{"compound": "diamond cubic elemental silicon", "space_group": "Fd-3m, cubic", "system": "Hf_i center, charge 0, spin 1, about C3v symmetry, nucleus: Si with 4 Si at 2.32 to 2.49 Å and 1 Hf at 2.47 Å, 2.47 Å from the atom with the most spin", "method": "PBEsol on HSE06 geometries", "remark": "the ground state is unsure; sensitive to the k-mesh; the isotropic part lacks core polarization", "isotropic ²⁹Si hyperfine coupling a [MHz]": 3.02, "axial ²⁹Si hyperfine coupling b (A∥ = a + 2b) [MHz]": 0.02}